With PBEsol, we obtain for the (010) surface of CoTe2 (Pnnm) (18.6 Å film) an electron work function of 4.7 eV.

Calculations on the (010) NaLaGa8 surface (C2/m) (6.6 Å film) with PBE yield an electron work function of 3.9 eV.

Calculations on the (010) ZrNb3 surface (Cmmm) (12.0 Å film) with PBEsol yield an electron work function of 4.3 eV.

Experiment gives NbSi2 (P6222) a work function of 4.18 eV (298 K). Calculations on the (0001) hexagonal NbSi2 surface (6.6 Å film) with PBE yield an electron work function of 4.1 eV.

With MS2, we obtain for the (010) surface of TiGeSi (Fdd2) (10.8 Å film) an electron work function of 4.0 eV.

Calculations on the (110) cubic Mg2Sn surface (7.1 Å film) with PBE+D3(BJ) yield an electron work function of 4.1 eV.

Calculations on the (100) surface of ε-Ag3Sn (Pmmn) (4.8 Å film) with r2SCAN yield an electron work function of 4.3 eV.

Calculations on the (0001) Cu2Al3 surface (P-3m1) (20.0 Å film) with PBEsol yield an electron work function of 4.3 eV.

With r²SCAN+rVV10, we obtain for a 2D sheet of WSTe (Pm) (1 layer) an electron work function of 4.5 eV.

With PBE, we obtain for the (11-20) RuPdSi4 surface (R-3m) (8.1 Å film) an electron work function of 4.6 eV.

With PBE, we obtain for the (10-10) B35 FeGe surface (15.8 Å film) an electron work function of 4.5 eV.

With AM05, we obtain for a (001) film of Pt2GeSi (about 7 Å thick (on the ordered crystal's own axes), with Pb for the outermost Ge) an electron work function of 4.2 eV.

With LDA, we obtain for the (001) surface of Co4Cu (Immm) (12.2 Å film) an electron work function of 4.9 eV.

With r2SCAN, we obtain for the (110) Fe3Si surface (Fm-3m) (7.9 Å film) an electron work function of 4.7 eV.

Calculations on the (100) Na2Au surface (I4/mcm) (11.1 Å film) with LDA yield an electron work function of 2.6 eV.

With PBEsol, we obtain for the (100) surface of Ru2GaP (P21) (9.5 Å film) an electron work function of 4.6 eV.

With PBEsol, we obtain for the (110) NbAs surface (I41md) (6.1 Å film) an electron work function of 3.9 eV.

With PBEsol, we obtain for the (100) InBi surface (P4/nmm) (9.8 Å film) an electron work function of 4.0 eV.

Calculations on a (001)-oriented film of LiZn (about 7 Å thick, with Mg for the outermost Li) with LDA yield an electron work function of 3.7 eV.

Calculations on the (111) face of damiaoite (PtIn2) (14.9 Å film) with PBE yield an electron work function of 4.1 eV.

With LDA, we obtain for the (100) MoGeSi surface (Pmn21) (5.0 Å film) an electron work function of 4.9 eV.

Calculations on a 2D sheet of MoReS2Te2 (Cm) (2 layers) with PBE+D3(BJ) (remark: doubtful) yield an electron work function of 3.7 eV.

Calculations on the (11-20) ζ-Nb4C3 surface (6.2 Å film) with r2SCAN yield an electron work function of 3.6 eV.

Calculations on the (001) face of lautite (CuAsS) (5.4 Å film) with LDA yield an electron work function of 4.8 eV.